First-principles data

We ran DD-r2SCAN on a vacancy on the O sublattice next to a F-on-O substitution in corundum (aluminum oxide) (in the lowest form on its migration path) (remark: a rival form or path lies close; not checked against measurements) and found that its Ω_rel for q = +1 with EF at the valence-band maximum is -0.2 Å^3 and its relaxation volume at charge +1, Fermi level at the bottom of the conduction band is 7.8 Å^3.
We ran DD-r2SCAN on a F-on-O substitution next to a C-on-O substitution in monoclinic hafnia (in its lowest form at each charge) (remark: not checked against measurements) and found that its Ω_rel for q = +2 with EF at the valence-band maximum is 1.7 Å^3 and its relaxation volume at charge +2, Fermi level at the bottom of the conduction band is 4.2 Å^3.
We ran HSE06 hybrid DFT on Ga on Si's site next to interstitial C in diamond cubic Si [Fd-3m] (in its lowest form at each charge) and found that its Ω_rel for q = -1 with EF at the valence-band maximum is 10.2 Å^3, its relaxation volume at charge -1, Fermi level at the bottom of the conduction band is 13.1 Å^3, its (dE_f/dε_∥)_min over orientations, (001) biaxial strain, tension positive, q = -1, EF = E_VBM is -169 meV/%, its (dE_f/dε_∥)_max over orientations, (001) biaxial strain, tension positive, q = -1, EF = E_VBM is 103 meV/%, its strain derivative of the defect formation energy for uniaxial stress along [110] (tensile strain positive), charge state -1, EF at the VBM, minimum over defect orientations is -117 meV/% and its maximum strain derivative of the defect formation energy over orientations, uniaxial tension along [110], charge state -1, Fermi level at the VBM is 108 meV/%.
We ran DFT (PBEsol) on a vacancy on the O sublattice next to a Cl-on-O substitution in hafnon (hafnium orthosilicate) (in the lowest form on its migration path) (remark: a rival form or path lies close; not checked against measurements) and found that its Ω_rel for q = +3 with EF at the valence-band maximum is 9.8 Å^3 and its relaxation volume at charge +3, Fermi level at the bottom of the conduction band is 20.7 Å^3.
When a Mn-on-Mg substitution in magnesia (MgO) [Fm-3m] (in its lowest form at each charge) is calculated with DD-r2SCAN (remark: not checked against measurements), the Ω_rel for q = +1 with EF at the valence-band maximum is 0.6 Å^3 and the relaxation volume at charge +1, Fermi level at the bottom of the conduction band is 11.0 Å^3.
When Si on Co's site in Co [Fm-3m] is calculated with RPBE (remark: this method missed its lab check), the relaxation volume ΔV_rel is -0.9 Å^3, the strain derivative of the formation energy under tensile biaxial strain in the (111) plane is 15 meV/% and the ∂E_form/∂ε for [100] uniaxial loading with free lateral relaxation, tensile strain positive is 3 meV/%.
We ran r2SCAN meta-GGA on a vacancy on the N sublattice next to a Ga-on-Al substitution in w-aluminum nitride (in its lowest form at each charge) (remark: not checked against measurements) and found that its relaxation volume ΔV_rel of the 0 charge state is 0.9 Å^3, its biaxial strain coefficient of the formation energy, (001) plane, tensile strain positive, charge state q = 0 is -9 meV/%, its dE_f/dε for uniaxial stress ∥ [100] (ε > 0 in tension, q = 0, min. over orientations) is -19 meV/% and its dE_f/dε for uniaxial stress ∥ [100] (ε > 0 in tension, q = 0, max. over orientations) is 29 meV/%.
When the Si self-interstitial in molybdenum disilicide (MoSi2) [I4/mmm] is calculated with r2SCAN meta-GGA (remark: another form has nearly the same energy), the Ω_rel (supercell size: 225 sites) is 19.5 Å^3 and the nearest defect atom–Si distance is 2.19 Å.
When H trapped at a vacancy of Zr in ZrN [Fm-3m] (H next to 1 N) is calculated with r2SCAN meta-GGA (remark: rough, from a coarse k-mesh), the relaxation volume ΔV_rel is -1.9 Å^3.
When a vacancy on the Ga sublattice next to an O-on-N substitution in wurtzite gallium(III) nitride (in its lowest form at each charge) is calculated with HSE06 hybrid DFT (remark: not checked against measurements), the Ω_rel for q = -1 with EF at the valence-band maximum is 2.2 Å^3, the relaxation volume at charge -1, Fermi level at the bottom of the conduction band is -3.9 Å^3, the change in formation energy per unit tensile biaxial strain in the (001) plane for charge state -1 with the Fermi level at the valence band maximum is -25 meV/%, the strain derivative of the defect formation energy for uniaxial stress along [100] (tensile strain positive), charge state -1, EF at the VBM, minimum over defect orientations is -25 meV/% and the maximum strain derivative of the defect formation energy over orientations, uniaxial tension along [100], charge state -1, Fermi level at the VBM is 15 meV/%.
When an O-on-C substitution next to an O-on-C substitution in 4H-silicon carbide (in its lowest form at each charge) is calculated with DD-r2SCAN (remark: not checked against measurements), the Ω_rel for q = -1 with EF at the valence-band maximum is 2.9 Å^3, the relaxation volume at charge -1, Fermi level at the bottom of the conduction band is 2.5 Å^3, the change in formation energy per unit tensile biaxial strain in the (001) plane for charge state -1 with the Fermi level at the valence band maximum is -9 meV/%, the strain derivative of the defect formation energy for uniaxial stress along [100] (tensile strain positive), charge state -1, EF at the VBM, minimum over defect orientations is -14 meV/% and the maximum strain derivative of the defect formation energy over orientations, uniaxial tension along [100], charge state -1, Fermi level at the VBM is 3 meV/%.
We ran HSE06 hybrid DFT on Ni in an interstitial position in germanium-I (in the lowest form on its migration path) (remark: the same calculation in r2SCAN missed its lab check) and found that its relaxation volume ΔV_rel of the 0 charge state is 6.8 Å^3.
When a substitutional Cr atom in aluminum (Al) [Fm-3m] is calculated with RPBE (remark: the same calculation in PBEsol missed its lab check), the relaxation volume ΔV_rel is -6.8 Å^3, the strain derivative of the formation energy under tensile biaxial strain in the (111) plane is 35 meV/% and the ∂E_form/∂ε for [100] uniaxial loading with free lateral relaxation, tensile strain positive is 9 meV/%.
We ran r2SCAN meta-GGA on a Re-on-Sc substitution in L12 scandium trialuminide (remark: not checked against measurements) and found that its relaxation volume ΔV_rel is -12.0 Å^3, its strain derivative of the formation energy under tensile biaxial strain in the (001) plane is 111 meV/% and its ∂E_form/∂ε for [100] uniaxial loading with free lateral relaxation, tensile strain positive is 46 meV/%.
We ran r2SCAN meta-GGA on B interstitial migration in titanium mononitride (TiN) [Fm-3m] (at the highest saddle for diffusion in three dimensions, B next to 2 N) (remark: rough, from a coarse k-mesh) and found that its relaxation volume ΔV_rel is 11.3 Å^3.
We ran HSEsol on a vacancy on the O sublattice next to an Al-on-Sn substitution in rutile stannic oxide (in its lowest form at each charge) (remark: not checked against measurements) and found that its Ω_rel for q = +1 with EF at the valence-band maximum is -6.3 Å^3, its relaxation volume at charge +1, Fermi level at the bottom of the conduction band is 2.3 Å^3, its change in formation energy per unit tensile biaxial strain in the (001) plane for charge state +1 with the Fermi level at the valence band maximum is 108 meV/% and its linear coefficient of E_f(ε) for uniaxial stress in the [100] direction, ε > 0 in tension, charge state +1, εF at the VBM is 21 meV/%.
We ran HSE06 hybrid DFT on Sb on N's site in beta-Si3N4 [P63/m] (in its lowest form at each charge) (remark: not checked against measurements) and found that its relaxation volume ΔV_rel of the 0 charge state is 15.5 Å^3, its biaxial strain coefficient of the formation energy, (001) plane, tensile strain positive, charge state q = 0 is -372 meV/%, its dE_f/dε for uniaxial stress ∥ [100] (ε > 0 in tension, q = 0, min. over orientations) is -288 meV/% and its dE_f/dε for uniaxial stress ∥ [100] (ε > 0 in tension, q = 0, max. over orientations) is 103 meV/%.
When N interstitial migration in nickel monosilicide (NiSi) [Pnma] (at the highest saddle for diffusion in three dimensions, N next to 2 Si and 2 Ni) is calculated with r2SCAN meta-GGA (remark: rough, from a coarse k-mesh), the relaxation volume ΔV_rel is 10.1 Å^3.
When a Sn-on-Al substitution in nickel monoaluminide (NiAl) [Pm-3m] is calculated with r2SCAN meta-GGA, the Ω_rel (supercell size: 216 sites) is 7.7 Å^3, the nearest defect atom–Ni distance is 2.56 Å and the Bader net charge of the tin atom forming the defect is 0.07 e.
We ran HSE06 hybrid DFT on a substitutional Ir atom in diamond (carbon) (in its lowest form at each charge) and found that its relaxation volume ΔV_rel of the 0 charge state is 13.7 Å^3, its biaxial strain coefficient of the formation energy, (001) plane, tensile strain positive, charge state q = 0 is -706 meV/%, its dE_f/dε for uniaxial stress ∥ [110] (ε > 0 in tension, q = 0, min. over orientations) is -386 meV/% and its dE_f/dε for uniaxial stress ∥ [110] (ε > 0 in tension, q = 0, max. over orientations) is -313 meV/%.
When Si on Rh's site in RhAl [Pm-3m] is calculated with r2SCAN meta-GGA, the Ω_rel (supercell size: 216 sites) is 3.3 Å^3, the nearest defect atom–Al distance is 2.62 Å and the Bader net charge of the silicon atom forming the defect is -1.27 e.
When a Mn-on-In substitution in bixbyite indium(III) oxide (in its lowest form at each charge) is calculated with r2SCAN meta-GGA (remark: not checked against measurements), the relaxation volume ΔV_rel of the 0 charge state is -6.0 Å^3.
We ran HSE06 hybrid DFT on antisite N on the O sublattice in disilicon dinitride oxide (Si2N2O) [Cmc21] (in its lowest form at each charge) (remark: not checked against measurements) and found that its Ω_rel for q = -1 with EF at the valence-band maximum is 4.1 Å^3, its relaxation volume at charge -1, Fermi level at the bottom of the conduction band is -5.2 Å^3, its change in formation energy per unit tensile biaxial strain in the (001) plane for charge state -1 with the Fermi level at the valence band maximum is -100 meV/% and its linear coefficient of E_f(ε) for uniaxial stress in the [100] direction, ε > 0 in tension, charge state -1, εF at the VBM is -91 meV/%.
When a vacancy on the As sublattice next to a P-on-As substitution in zinc-blende gallium(III) arsenide [F-43m] (in the lowest form on its migration path) is calculated with HSE06 hybrid DFT (remark: a rival form or path lies close; the same calculation in r2SCAN missed its lab check), the Ω_rel for q = +1 with EF at the valence-band maximum is -12.1 Å^3 and the relaxation volume at charge +1, Fermi level at the bottom of the conduction band is 6.7 Å^3.